Simulation summary

## ScLuY2O6 (space group I-42m)
r2SCAN results
E_f: -3.21 eV atom⁻¹

## Ca2LaTaO6 (space group I4/m)
PBEsol results
remark: doubtful
direction-averaged hole mass mh (harmonic mean): 1.484 mₑ

## ZrNb2N3 (space group Immm), biaxially strained by +2% in the (001) plane
r2SCAN results
longest Zr bond length in the first coordination shell: 2.264 Å
ε⊥ (normal to the (001) plane): -1.878 %

## Na5PF2 (space group P4/mmm), at 12 GPa
PBE+D3(BJ) results
remark: doubtful
electronic density of states near the Fermi level (within about 0.2 eV): 0.118 states/eV per atom